Computed values

Task: estimate the r2SCAN meta-GGA result for Ga₃SiCP₂N (Pm, No. 6).
Answer: calculated bandgap energy 0.7 eV

Q: What does PET-OMat-S (machine-learned potential) give for FeCo₂Pt intermetallic (P4mm, No. 99)?
A: The G_VRH is 73.81 GPa, the VRH-averaged elastic modulus E is 195.0 GPa, the single-crystal elastic constant C11 is 307.0 GPa, the single-crystal elastic constant C12 is 70.43 GPa, the single-crystal elastic constant C13 is 161.7 GPa and the single-crystal elastic constant C33 is 235.1 GPa.

Q: What does N12-SX give for an isolated sheet of Re₂S₃Se (P1̄, No. 2) (1 layer)?
A: The calculated bandgap energy is 1.8 eV.

Q: What does DFT (PBEsol) give for the CsC₂N₅(001) surface (C2/c, No. 15) (15.0 Å film)?
A: The surface energy γ is 0.1 J m⁻².

Q: What does r2SCAN+D4 give for Ag₄Cd₈Tl₄S₁₅Cl (Cm, No. 8)?
A: The calculated largest Eg near the Fermi energy is 0.700 eV and the calculated energy of the lowest unoccupied state relative to the highest occupied state is 0.000 eV.

Task: estimate the HSE06 hybrid DFT result for a neutral O vacancy (site 2 of 2) in PtNi3O6 (R3) (40-atom cell, from the pure elements) (remark: doubtful: it includes the strain energy of another functional's geometry).
Answer: formation energy E_f 2.0 eV

Q: What does HLE16 give for the (11-20) surface of InSbSnS (R3m) (7.1 Å film)?
A: The electron affinity χ is 4.7 eV.

Task: estimate the rev-vdW-DF2 result for an isolated sheet of VTeI (P2₁/m, No. 11) (2 layers).
Answer: valence band maximum below the vacuum level 5.0 eV

Task: estimate the DFT (PBEsol) result for the (100) surface plane of MoRu intermetallic (C2, No. 5) (14.0 Å film).
Answer: DOS within ~0.2 eV of EF 1.045 states/eV per atom

Task: estimate the MS-PBEl result for CsKUBr₆ (cesium potassium uranium bromide) (F4̄3m, No. 216) (remark: doubtful: it includes the strain energy of another functional's geometry).
Answer: E_f -1.6 eV per atom

Q: What does r2SCAN meta-GGA give for a neutral In vacancy (site 3 of 6) in In6N5As (P3m1) (36-atom cell)?
A: The avg. 1NN radial relaxation around the defect (+ outward, − inward) is 0.406 Å and the largest displacement magnitude among host-lattice atoms is 0.704 Å.

Q: What does HSE06 hybrid DFT give for N_S in Sc₅Sb₃S (P3̄1m, No. 162) (1 in 6)?
A: The ΔE_sub is 0.8 eV.

Task: estimate the DFT-LDA result for the (100) surface plane of SrMgHfPt₂ intermetallic (I4̄m2, No. 119) (6.5 Å film).
Answer: calculated bandgap energy 0.0 eV

Task: estimate the DFT (PBEsol) result for MnO (manganese(II) oxide) (P4₂/mmc, No. 131).
Answer: DOS within ~0.4 eV of EF 0.679 states/eV per atom, spin polarization near the Fermi level -39.06 % and maximum atom-resolved spin moment 2.843 μ_B
Experimentally, MnO (Fm-3m) has an ordered moment of 5 μB (for Mn, neutron diffraction).

Task: estimate the DFT (PBEsol) result for a neutral Hf vacancy in HfTiIr4Zn2 (P4/mmm) (32-atom cell, from the pure elements).
Answer: formation energy E_f 5.2 eV

Task: estimate the r2SCAN meta-GGA result for Sn_As (next to 3 Ga and 1 In) in InGa₃As₂Sb₂ (Cm, No. 8) (25% Sn).
Answer: lattice parameter along the a axis 14.29 Å, unit-cell parameter b 4.302 Å, c-axis length 7.380 Å, mean distance between the dopant and its 4 nearest neighbours 2.662 Å and atomic volume change ΔΩ/Ω0 2.740 %